## KNaCu2Se2 (P-3m1), under biaxial strain of -3% in the (0001) plane, other dimensions fixed
PET-OMAD-S+D3(BJ) (machine-learned potential) results
energy relative to the unstrained cell: 23.53 meV/atom
mean in-plane stress, positive in tension: -6.852 GPa